Co-doped antipolar orthorhombic Pbca Hf₀.₅Zr₀.₅O₂ with 6.25% Co on the cation sites and 3.12% charge-compensating O vacancies on the O sites, stress-free, Hf₁₅Zr₁₅Co₂O₆₂ SQS supercell, one configuration by r2SCAN+rVV10 (remark: not checked against measurements) → energy relative to the polar Pca21 phase -13.9 meV per formula unit
Co-doped antipolar orthorhombic Pbca ZrO₂ with 6.25% Co on the cation sites and 3.12% charge-compensating O vacancies on the O sites, stress-free, Zr₃₀Co₂O₆₂ SQS supercell, one configuration by DFT (r2SCAN) (remark: not checked against measurements) → energy relative to the polar Pca21 phase -6.3 meV per formula unit
antipolar Pbca phase of ZrO₂ with 3.12% of the cations replaced by Al, another 3.12% by Gd and 1.56% of the O atoms removed for charge compensation, stress-free, Zr₃₀AlGdO₆₃ SQS supercell, one configuration by r2SCAN+rVV10 (remark: not checked against measurements) → energy relative to the polar Pca21 phase -13.6 meV per formula unit
Ni-doped antipolar orthorhombic Pbca Hf₀.₅Zr₀.₅O₂ with 6.25% Ni on the cation sites and 3.12% charge-compensating O vacancies on the O sites, stress-free, Hf₁₅Zr₁₅Ni₂O₆₂ SQS supercell, one configuration by DFT (r2SCAN) (remark: not checked against measurements) → energy relative to the polar Pca21 phase -5.9 meV per formula unit
O-deficient, Yb-doped monoclinic HfO₂ (P21/c), 6.25% of cation sites holding Yb and 1.56% of O sites empty for charge neutrality, stress-free, Hf₃₀Yb₂O₆₃ SQS supercell, one configuration by DFT (r2SCAN) (remark: not checked against measurements) → energy relative to the polar Pca21 phase -54.0 meV per formula unit
antipolar orthorhombic (Pbca) Hf0.5Zr0.5O2 with Al on 6.25% of the cation sites, compensating vacancies on 1.56% of the O sites and uncompensated vacancies on 1.56% of the O sites, stress-free, one quasi-random Hf15Zr15Al2O62 cell by DFT (PBEsol) (remark: not checked against measurements) → energy relative to the polar Pca21 phase 7.1 meV per formula unit
Al-doped antipolar orthorhombic Pbca Hf₀.₅Zr₀.₅O₂ with 6.25% Al on the cation sites and 1.56% charge-compensating O vacancies on the O sites, stress-free, Hf₁₅Zr₁₅Al₂O₆₃ SQS supercell, one configuration by DFT (LDA) (remark: not checked against measurements) → energy relative to the polar Pca21 phase -1.6 meV per formula unit
monoclinic (P21/c) Hf0.5Zr0.5O2 with Dy on 18.8% of the cation sites and compensating vacancies on 4.69% of the O sites, stress-free, one quasi-random Hf13Zr13Dy6O61 cell by DFT (LDA) (remark: not checked against measurements; the polar phase is strongly distorted; a more distorted form of the stress-free polar phase is lower) → energy relative to the polar Pca21 phase -5.2 meV per formula unit
t-ZrO₂ (P42/nmc), at its own relaxed lattice constants by HSE06 on r2SCAN+rVV10 geometries (remark: the same calculation in r2SCAN+rVV10 missed its lab check) → energy relative to the polar Pca21 phase 31.7 meV per formula unit
monoclinic (P21/c) HfO2 with Dy on 6.25% of the cation sites and compensating vacancies on 1.56% of the O sites, stress-free, one quasi-random Hf30Dy2O63 cell by r2SCAN+rVV10 (remark: not checked against measurements) → energy relative to the polar Pca21 phase -32.8 meV per formula unit
P42/nmc tetragonal ZrO₂ containing 12.5% lutetium and 12.5% niobium on the metal sites, stress-free, Zr₂₄Lu₄Nb₄O₆₄ SQS supercell, one configuration by DFT (r2SCAN) (remark: the same calculation in r2SCAN+rVV10 missed its lab check) → energy relative to the polar Pca21 phase -6.5 meV per formula unit
antipolar Pbca phase of Hf₀.₅Zr₀.₅O₂ with 3.12% of the cations replaced by La, another 3.12% by Ga and 1.56% of the O atoms removed for charge compensation, stress-free, Hf₁₅Zr₁₅LaGaO₆₃ SQS supercell, one configuration by DFT (PBEsol) (remark: not checked against measurements) → energy relative to the polar Pca21 phase -15.6 meV per formula unit
Mn-doped antipolar orthorhombic Pbca ZrO₂ with 9.38% Mn on the cation sites and 4.69% charge-compensating O vacancies on the O sites, stress-free, Zr₂₉Mn₃O₆₁ SQS supercell, one configuration by DFT (LDA) (remark: not checked against measurements; a more distorted form of the stress-free polar phase is lower) → energy relative to the polar Pca21 phase -11.0 meV per formula unit
P42/nmc tetragonal Hf₀.₅Zr₀.₅O₂ containing 6.25% calcium and 6.25% tungsten on the metal sites, stress-free, Hf₁₄Zr₁₄Ca₂W₂O₆₄ SQS supercell, one configuration by r2SCAN+rVV10 (remark: this method missed its lab check; the tetragonal cell is distorted, and is tetragonal only on average) → energy relative to the polar Pca21 phase 7.6 meV per formula unit
non-polar orthorhombic (Pbcn) HfO2 with Bi on 12.5% of the cation sites and compensating vacancies on 3.12% of the O sites, stress-free, one quasi-random Hf28Bi4O62 cell by DFT (r2SCAN) (remark: not checked against measurements) → energy relative to the polar Pca21 phase 2.1 meV per formula unit
antipolar Pbca phase of HfO₂ with 6.25% of the cations replaced by Y, another 3.12% by Ti and 1.56% of the O atoms removed for charge compensation, stress-free, Hf₂₉Y₂TiO₆₃ SQS supercell, one configuration by DFT (r2SCAN) (remark: not checked against measurements) → energy relative to the polar Pca21 phase -14.6 meV per formula unit
non-polar orthorhombic (Pbcn) HfO2 with Zr on 25% of the cation sites, with the dopants filling adjacent cation planes in turn, normal to the polar phase's a axis, relaxed lattice, Hf₂₄Zr₈O₆₄ simulation cell by DFT (LDA) (remark: not checked against measurements) → energy relative to the polar Pca21 phase 134.4 meV per formula unit
P42/nmc tetragonal HfO₂ containing 6.25% gadolinium and 6.25% tantalum on the metal sites, stress-free, Hf₂₈Gd₂Ta₂O₆₄ SQS supercell, one configuration by DFT (LDA) (remark: the same calculation in r2SCAN+rVV10 missed its lab check; the tetragonal cell is distorted, and is tetragonal only on average) → energy relative to the polar Pca21 phase 39.3 meV per formula unit
tetragonal (P42/nmc) HfO2 with Al on 12.5% of the cation sites and compensating vacancies on 3.12% of the O sites, with the dopants filling adjacent cation planes in turn, normal to the polar phase's a axis, relaxed lattice, Hf₂₈Al₄O₆₂ simulation cell by r2SCAN+rVV10 (remark: this method missed its lab check; the tetragonal cell is distorted, and is tetragonal only on average) → energy relative to the polar Pca21 phase 9.8 meV per formula unit
cerium-doped tetragonal-phase HfO₂ (P42/nmc), doping level 12.5% of cation sites, stress-free, Hf₂₈Ce₄O₆₄ SQS supercell, one configuration by r2SCAN+rVV10 (remark: this method missed its lab check; the tetragonal cell is distorted, and is tetragonal only on average) → energy relative to the polar Pca21 phase 40.4 meV per formula unit
tetragonal (P42/nmc) Hf0.5Zr0.5O2 with Cd on 3.12% of the cation sites and compensating vacancies on 1.56% of the O sites, stress-free, one quasi-random Zr16Hf15CdO63 cell by DFT (r2SCAN) (remark: the same calculation in r2SCAN+rVV10 missed its lab check) → energy relative to the polar Pca21 phase 42.1 meV per formula unit
antipolar Pbca phase of ZrO₂ with 6.25% of the cations replaced by Gd, another 3.12% by Ge and 1.56% of the O atoms removed for charge compensation, stress-free, Zr₂₉Gd₂GeO₆₃ SQS supercell, one configuration by r2SCAN+rVV10 (remark: not checked against measurements) → energy relative to the polar Pca21 phase -8.3 meV per formula unit
Sc-doped antipolar orthorhombic Pbca ZrO₂ with 6.25% Sc on the cation sites and 1.56% charge-compensating O vacancies on the O sites, stress-free, Zr₃₀Sc₂O₆₃ SQS supercell, one configuration by DFT (LDA) (remark: not checked against measurements) → energy relative to the polar Pca21 phase -9.6 meV per formula unit
ZrO₂ + 3.12 at.% La + 3.12 at.% Nb (cation basis), orthorhombic Pbca, antipolar, stress-free, Zr₃₀LaNbO₆₄ SQS supercell, one configuration by r2SCAN+rVV10 (remark: not checked against measurements) → energy relative to the polar Pca21 phase -14.4 meV per formula unit